Calculated properties

## Li3MnAl2NbO7 [Pca2_1]
r2SCAN+U results
elastic shear modulus: 92 GPa
Young's modulus: 228 GPa

## Mg5V3O8 [Amm2]
derived from the RPA on the spins' coupling (on r2SCAN+U's orbitals) results
energy gain of the best antiparallel spin arrangement over parallel alignment in the random phase approximation: 198 meV per magnetic atom

## Ge2RuO6 [Pbcn]
r²SCAN results
density ρ: 6.57 g/cm³
cohesive energy of the solid: 4.99 eV per atom

## V3Fe5Zn2 [P4mm]
r²SCAN results
net magnetization: 0.34 μB/atom

## BaCu3Ga5 [P6/mmm]
r²SCAN results
density ρ: 6.22 g/cm³
energy relative to competing phases: 81 meV per atom
cohesive energy of the solid: 3.35 eV per atom
total density of states (TDOS) at E_F: 0.31 per eV per atom

## Ba4Bi2Te [I-42d]
r²SCAN results
elastic shear modulus: 17 GPa
Young's modulus: 41 GPa

## Mg3IrO5 [C2/m]
r²SCAN results
largest local moment: 0.46 μ_B
magnetization: 0.00 T
energy of the lowest non-ferromagnetic order relative to the ferromagnetic state: -9 meV per magnetic atom

## ZnMn2SiS5 [P2_1]
r2SCAN+rVV10 results
density ρ: 3.19 g/cm³
energy relative to competing phases: 32 meV per atom
cohesive energy of the solid: 4.14 eV per atom